First-principles data

Task: estimate the DFT (PBEsol) result for a B adatom on Nb(110) (remark: not checked against measurements; the adatom is metastable, as it's lower once it enters or rearranges the surface).
Answer: energy change on adsorbing an isolated atom on the surface (negative if bound) -6.400 eV

Task: estimate the r2SCAN+rVV10 result for a S adatom on Rh(110) (remark: not checked against measurements; the slab's magnetism may be an artefact).
Answer: energy change on adsorbing an isolated atom on the surface (negative if bound) -5.746 eV

Q: What does HSE06+D3(BJ)//r2SCAN+rVV10 give for Ni/InP(110) (single adatom, bare surface) (remark: the same calculation in r2SCAN+rVV10 missed its lab check on metal adatoms; the adatom is metastable, as it's lower once it enters or rearranges the surface; it lies within the top layers, so is no ordinary adatom)?
A: The energy change on adsorbing an isolated atom on the surface (negative if bound) is -2.760 eV.

Task: estimate the RPBE result for a Bi adatom on Al(111) (remark: the same calculation in r2SCAN+rVV10 missed its lab check on metal adatoms).
Answer: energy change on adsorbing an isolated atom on the surface (negative if bound) -2.521 eV

Task: estimate the RPBE result for a Zn adatom on Cu(110) (remark: the same calculation in r2SCAN+rVV10 missed its lab check on metal adatoms).
Answer: energy change on adsorbing an isolated atom on the surface (negative if bound) -0.999 eV

Q: What does DFT (PBEsol) give for a Sb adatom on Pd(111) (remark: not checked against measurements)?
A: The energy change on adsorbing an isolated atom on the surface (negative if bound) is -5.043 eV.

Q: What does r2SCAN+rVV10 give for Zn/ZrN(100) (single adatom, bare surface) (remark: this method missed its lab check on metal adatoms; the program warned about an electronic state)?
A: The energy change on adsorbing an isolated atom on the surface (negative if bound) is -0.910 eV.

Q: What does r2SCAN+rVV10 give for the Pt adatom on single-layer 1T-ZrS2 (remark: this method missed its lab check on metal adatoms)?
A: The energy change on adsorbing an isolated atom on the surface (negative if bound) is -4.977 eV.

Q: What does r2SCAN+rVV10 give for isolated Pt(ads) on biaxially strained Ru(0001) (ε = −1.5%, compressive) (remark: this method missed its lab check on metal adatoms)?
A: The energy change on adsorbing an isolated atom on the surface (negative if bound) is -5.511 eV.

Task: estimate the DFT (PBEsol) result for a single V adatom on Ag(111) (remark: the same calculation in r2SCAN+rVV10 missed its lab check on metal adatoms).
Answer: energy change on adsorbing an isolated atom on the surface (negative if bound) -2.696 eV

Task: estimate the r2SCAN+rVV10 result for F/GaAs(110) (single adatom, bare surface) (remark: not checked against measurements).
Answer: energy change on adsorbing an isolated atom on the surface (negative if bound) -3.778 eV

Q: What does DFT (PBEsol) give for an isolated Co adatom on Mo(110) with 25% Ge in the top layer (remark: the same calculation in r2SCAN+rVV10 missed its lab check on metal adatoms; the added element's arrangement is assumed)?
A: The energy change on adsorbing an isolated atom on the surface (negative if bound) is -4.732 eV.

Q: What does RPBE give for P/NiAl(110) (single adatom, bare surface) (remark: not checked against measurements)?
A: The energy change on adsorbing an isolated atom on the surface (negative if bound) is -3.901 eV.

Task: estimate the r2SCAN+rVV10 result for an adsorbed Fe monomer on clean W2N(001) in the tetragonal β-Mo2N-type phase (remark: this method missed its lab check on metal adatoms; the adatom is only metastable, as it can enter the surface; the adatom is metastable, as it's lower once it enters or rearranges the surface; the slab's magnetism may be an artefact; the surface is metastable, as it has a lower form).
Answer: energy change on adsorbing an isolated atom on the surface (negative if bound) -4.295 eV

Q: What does r2SCAN+rVV10 give for an isolated Ni atom on the clean (101) surface of anatase-phase TiO2 (remark: this method missed its lab check on metal adatoms; the adatom is metastable, as it's lower once it enters or rearranges the surface; it lies within the top layers, so is no ordinary adatom)?
A: The energy change on adsorbing an isolated atom on the surface (negative if bound) is -3.162 eV.

Q: What does DFT (PBEsol) give for a single Sb adatom on Ta(100) (remark: not checked against measurements)?
A: The energy change on adsorbing an isolated atom on the surface (negative if bound) is -5.832 eV.

Q: What does r2SCAN+rVV10 give for a single Zn adatom on θ-TaN(0001), with a full layer of NH in the places of the next N (remark: this method missed its lab check on metal adatoms; the program warned about an electronic state; the slab's magnetism may be an artefact; an idealized termination)?
A: The energy change on adsorbing an isolated atom on the surface (negative if bound) is -0.219 eV.

Q: What does RPBE give for a Rh adatom on W(100) (remark: the same calculation in r2SCAN+rVV10 missed its lab check on metal adatoms)?
A: The energy change on adsorbing an isolated atom on the surface (negative if bound) is -5.879 eV.

Task: estimate the rev-vdW-DF2 result for Na/TiN(111) (single adatom, 1 ML NH adsorbed at next-layer N sites) (remark: the same calculation in r2SCAN+rVV10 missed its lab check on metal adatoms; an idealized termination).
Answer: energy change on adsorbing an isolated atom on the surface (negative if bound) -1.169 eV

Task: estimate the HSE06+D3(BJ)//r2SCAN+rVV10 result for Ga/InAs(110) (single adatom, bare surface) (remark: the same calculation in r2SCAN+rVV10 missed its lab check on metal adatoms).
Answer: energy change on adsorbing an isolated atom on the surface (negative if bound) -2.005 eV

Q: What does r2SCAN+rVV10 give for the Ga adatom on single-layer 1T-SnS2 (remark: this method missed its lab check on metal adatoms; may depend on the cell and k-mesh)?
A: The energy change on adsorbing an isolated atom on the surface (negative if bound) is -2.329 eV.

Q: What does RPBE give for a Si adatom on Re(0001) (remark: not checked against measurements)?
A: The energy change on adsorbing an isolated atom on the surface (negative if bound) is -4.788 eV.

Q: What does r2SCAN+rVV10 give for a Fe adatom on Zr(0001) (remark: this method missed its lab check on metal adatoms; the adatom is metastable, as it's lower once it enters or rearranges the surface; functionals disagree on its spin; the slab's magnetism may be an artefact)?
A: The energy change on adsorbing an isolated atom on the surface (negative if bound) is -3.824 eV.

Q: What does r2SCAN+rVV10 give for Ta/GaN(10-10) (single adatom, bare surface) (remark: this method missed its lab check on metal adatoms; the adatom is metastable, as it's lower once it enters or rearranges the surface)?
A: The energy change on adsorbing an isolated atom on the surface (negative if bound) is -6.119 eV.